| compound | symmetry | system | method | remark | result |
|---|---|---|---|---|---|
| free-standing single layer of 1T-SnS$_{2}$ with one adsorbed lithium atom | - | - | dielectric-dependent range-separated hybrid r2SCAN | a shallow level, mostly set by the cell's size; depends on the cell's size; such values missed their lab check | transition level above valence band (+1/0) 2.68 eV; transition level below conduction band (+1/0) 0.91 eV; transition level relative to the vacuum level (+1/0) -5.35 eV |
| W(110), with half a layer of O in threefold hollows (2×1) | - | etch step HF(g) → F (on 1 W) + H (on 1 O) (HF splitting its H-F bond, starting over W and O), 1.13 nm² cell | r2SCAN+rVV10 | - | F-H distance at the transition state (a bond that the reaction breaks) 1.11 Å; lower bound on the transition state's imaginary frequency 410 cm-1 |
| solid Zn4(C4H10NO)3(OMe)(Me)4 (C4H10NO has SMILES CCN([O-])CC) | - | molecular crystal, space group R3, 1 formula unit per primitive cell | rev-vdW-DF2 | this method missed its lab check on differences between like compounds; probably too high, as the crystal has no thermal expansion or disorder | sublimation entropy at 298 K and 1 bar 249 J/(mol K) |
| gas-phase dissociation As(NMe2)2⁺ → As(NMe2) + NMe2⁺ | - | - | ωB97M-V//ωB97X-D3(BJ) | not checked against measurements; a ground state's spin is unsure; the ion is taken intact, though it has a lower isomer | dissociation energy at 0 K 5.31 eV |
| gaseous InCl2(NHEt) | - | - | PBE0-D3(BJ) | - | dipole moment 3.29 D; HOMO energy -7.29 eV; computed HOMO-LUMO gap 5.25 eV; zero-point energy 221.2 kJ/mol; standard entropy at 298 K 416 J/(mol K); harmonic wavenumber of the strongest infrared band 1139 cm-1 |
| H penetration TS at Al$_{3}$Ta(110) (Al-terminated) | - | 1.4 H atoms per nm², between the lowest-energy surface and subsurface (depth ≤ 2.15 Å) sites | rev-vdW-DF2 | - | height of H above the clean surface's top atoms -1.18 Å; distance from H to the nearest Al 1.74 Å; distance from H to the nearest Ta 1.79 Å; Bader charge of H -0.97 e |
| Se-doped wurtzite Zn$_{0.67}$Mg$_{0.33}$O (8.33% anion substitution) | - | unstressed, disorder represented by a single Zn$_{32}$Mg$_{16}$O$_{44}$Se$_{4}$ quasirandom cell | r2SCAN+rVV10 | not checked against measurements | static permittivity perpendicular to c (at fixed strain) 7.91; static permittivity along c (at fixed strain) 9.15 |
| orthorhombic ScSi | Cmcm, orthorhombic | Si-rich by 0.2 at.% | PBEsol + dilute-defect thermodynamics | the same calculation in r2SCAN missed its lab check on diffusion in compounds; a lower path may exist | effective activation energy at 300 °C of diffusion by the Si antisite-vacancy pair, formation plus migration (along c) 2.51 eV |
| single Cl-for-O substitution in an amorphous InGaZnO$_{4}$ model obtained by cooling at 3 K ps⁻¹ | - | on the oxygen site formerly bound to zinc at 2.02 and 2.10 Å and to indium at 2.07 and 2.12 Å | DD-PBE0 | a learned potential made the glass; not checked against measurements; one site in one model; the ion has left its site, so it's more like an interstitial near a neutral vacancy; includes a lasting rearrangement of the glass | transition level below conduction band (+1/-1) -0.38 eV |
| scission of the Si-N bond of Si(NH$_{2}$)$_{2}$F-NHSiH$_{3}$ (a Si3N4 model cluster) by HF$_{2}$⁻ in aqueous solution | - | 3 extra explicit H2O, [etchant] = 1 M, associative alternative to the lowest pathway found | PBE0-D3(BJ)/SMD//B3LYP-D4 | this method missed its lab check; ωB97M-V's Si-N barriers are far below those from measured etch rates | Gibbs energy barrier at 25 °C (largest rise from the reactants or any minimum reached first) 61.6 kJ/mol |
| single gas-phase pair of neutral Kr and Zr atoms | - | pair energy minus the sum of the isolated-atom energies, lowest state found | scalar-relativistic MP2 | not checked against measurements | interaction energy (0.35 Å apart) 6078.6 eV; interaction energy (0.4 Å apart) 4236.4 eV; interaction energy (0.45 Å apart) 3087.9 eV; interaction energy (0.5 Å apart) 2249.8 eV; interaction energy (0.6 Å apart) 1206.1 eV; interaction energy (0.7 Å apart) 708.1 eV |
| asymmetric 61.9° grain boundary (1 -5 5)/(-7 -1 1) (Σ17) in CsCl-type NiAl | - | - | RPBE | not checked against measurements | grain boundary energy 1 J/m² |